We ran RPBE on a Ni-on-Si antisite defect in NiSi2 [Fm-3m] (remark: not checked against measurements) and found that its V_rel is -7.1 Å3, its strain derivative of the formation energy under tensile biaxial strain in the (001) plane is 36 meV/% and its dE_f/dε (uniaxial stress ∥ [100], tensile ε > 0) is 10 meV/%. We ran DFT-PBEsol on interstitial Ca in Ge (in the lowest form on its migration path) (remark: the same calculation in r2SCAN missed its lab check) and found that its charge-state +2 relaxation volume, Fermi level pinned to the valence band edge is 29.2 Å3 and its V_rel (q = +2, E_F = CBM) is 43.4 Å3. We ran DFT-r2SCAN on Cl incorporated on the O sublattice in bixbyite In2O3 (in its lowest form at each charge) (remark: not checked against measurements) and found that its charge-state +1 relaxation volume, Fermi level pinned to the valence band edge is 12.3 Å3, its V_rel (q = +1, E_F = CBM) is 17.7 Å3, its minimum dE_f/dε over defect orientations for biaxial tensile strain in the (001) plane, q = +1, E_F at the VBM is -155 meV/%, its (dE_f/dε_∥)_max over orientations, (001) biaxial strain, tension positive, q = +1, E_F = E_VBM is -95 meV/%, its strain sensitivity of the defect formation energy under [110] uniaxial tensile stress, signed minimum over orientations (q = +1, Fermi level at VBM) is -101 meV/% and its maximum strain derivative of the defect formation energy over orientations, uniaxial tension along [110], charge state +1, Fermi level at the VBM is 6 meV/%. We ran DFT-r2SCAN on Ta incorporated on the Al sublattice in ScAl3 [Pm-3m] and found that its relaxation volume in a 216-site supercell is 7.1 Å3, its minimum interatomic distance between the defect atom and Al is 2.82 Å and its QTAIM charge of the Ta defect atom is -0.73 e. We ran DFT-HSE06 on interstitial Br in baddeleyite-type HfO2 (in the lowest form on its migration path) (remark: a rival form or path lies close; not checked against measurements) and found that its charge-state +1 relaxation volume, Fermi level pinned to the valence band edge is 20.3 Å3 and its V_rel (q = +1, E_F = CBM) is 20.3 Å3. We ran DFT-r2SCAN on Ni incorporated on the Al sublattice in AlIr [Pm-3m] (remark: it's magnetic in only some functionals) and found that its relaxation volume in a 216-site supercell is -2.6 Å3, its minimum interatomic distance between the defect atom and Ir is 2.61 Å, its QTAIM charge of the Ni defect atom is 0.27 e and its m_loc(Ni defect), sign relative to the total moment of the cell is 0.68 μB. When a substitutional La dopant in W [Im-3m] is calculated with DFT-r2SCAN, the relaxation volume in a 216-site supercell is 7.7 Å3, the minimum interatomic distance between the defect atom and W is 2.79 Å and the QTAIM charge of the La defect atom is 0.41 e. When an O-site vacancy next to Si incorporated on the Zr sublattice in baddeleyite (ZrO2) (in its lowest form at each charge) is calculated with DFT-r2SCAN (remark: not checked against measurements), the relaxation volume in charge state 0 is 3.5 Å3, the formation energy sensitivity to equibiaxial tensile strain in the (001) plane for the defect with charge 0, ∂E_form/∂ε is 37 meV/% and the dE_f/dε (uniaxial stress ∥ [100], tensile ε > 0, q = 0) is 1 meV/%. We ran DFT-PBEsol on a substitutional Sn dopant in Nb (remark: this method missed its lab check) and found that its V_rel is 2.8 Å3. We ran DFT-HSE06 on Si on N's site in wurtzite AlN [P63mc] (in its lowest form at each charge) (remark: not checked against measurements) and found that its relaxation volume in charge state 0 is 18.0 Å3, its formation energy sensitivity to equibiaxial tensile strain in the (001) plane for the defect with charge 0, ∂E_form/∂ε is -320 meV/%, its dE_f/dε for uniaxial stress ∥ [100] (ε > 0 in tension, q = 0, min. over orientations) is -153 meV/% and its strain derivative of the defect formation energy for uniaxial stress along [100] (tensile strain positive), charge state 0, maximum over defect orientations is -94 meV/%. When N_i diffusion in Ni3Si [Pm-3m] (at the highest saddle for diffusion in three dimensions, N next to 1 Si and 3 Ni) is calculated with DFT-r2SCAN (remark: rough, from a coarse k-mesh), the V_rel is 11.2 Å3. When W incorporated on the Si sublattice in TaSi2 [P6_222] is calculated with DFT-r2SCAN, the relaxation volume in a 243-site supercell is 6.7 Å3, the minimum interatomic distance between the defect atom and Si is 2.62 Å, the Δr(W), displacement of the defect atom from the site centre is 0.17 Å and the QTAIM charge of the W defect atom is -0.07 e.